Calculations on gaseous VO2(OH) (name: hydroxodioxovanadium) with PBE0-D3(BJ)//ωB97X-D3(BJ) (remark: not checked against measurements) yield a vertical electron affinity of 2.18 eV and an adiabatic electron affinity of 2.51 eV.